Computed values

| Compound | Symmetry | Functional | Result |
|---|---|---|---|
| monoclinic NpAgI₆ | C2/m | r2SCAN+rVV10 | Ag 4d contribution to N(E_F) in states per eV per Ag atom 0.25; Np 6d contribution to N(E_F) in states per eV per Np atom 0.010; Np 5f contribution to N(E_F) in states per eV per Np atom 0.20; I 5p contribution to N(E_F) in states per eV per I atom 0.25 |
| monoclinic Sn₃Ti₂Zr₄C₃ | C2/c | DFT-r2SCAN | Zr 4d contribution to N(E_F) in states per eV per Zr atom 0.53; Ti 3d contribution to N(E_F) in states per eV per Ti atom 0.73; Sn 5s contribution to N(E_F) in states per eV per Sn atom 0.022; Sn 5p contribution to N(E_F) in states per eV per Sn atom 0.22; C 2p contribution to N(E_F) in states per eV per C atom 0.054 |
| SrNi5Si2 | Immm | DFT-r2SCAN | Sr 4d contribution to N(E_F) in states per eV per Sr atom 0.47; Ni 3d contribution to N(E_F) in states per eV per Ni atom 0.50; Si 3p contribution to N(E_F) in states per eV per Si atom 0.42 |
| tetragonal Al₂PdFe | P4/mmm | DFT-r2SCAN | Fe 3d contribution to N(E_F) in states per eV per Fe atom 0.45; Pd 4d contribution to N(E_F) in states per eV per Pd atom 0.16; Al 3p contribution to N(E_F) in states per eV per Al atom 0.12 |
| orthorhombic Mo₂W | Fmmm | DFT-r2SCAN | W 5d contribution to N(E_F) in states per eV per W atom 0.36; Mo 4d contribution to N(E_F) in states per eV per Mo atom 0.45 |
| orthorhombic NiCa₃P₄ | Immm | DFT-r2SCAN | Ca 3d contribution to N(E_F) in states per eV per Ca atom 0.11; Ni 3d contribution to N(E_F) in states per eV per Ni atom 0.50; P 3p contribution to N(E_F) in states per eV per P atom 0.22 |
| tetragonal RuNiNb₆ | I4/mmm | DFT-r2SCAN | Nb 4d contribution to N(E_F) in states per eV per Nb atom 1.02; Ni 3d contribution to N(E_F) in states per eV per Ni atom 1.17; Ru 4d contribution to N(E_F) in states per eV per Ru atom 0.74 |
| tetragonal ZnNi₉V₂ | P4/mmm | DFT-r2SCAN | V 3d contribution to N(E_F) in states per eV per V atom 0.57; Ni 3d contribution to N(E_F) in states per eV per Ni atom 0.12; Zn 3d contribution to N(E_F) in states per eV per Zn atom 0.001 |